First-principles data

BaSrBiVO6 in R3, rhombohedral | PET-OMat-S (machine-learned potential) | lowest optical phonon at the zone centre (negative if imaginary): 94.84 cm⁻¹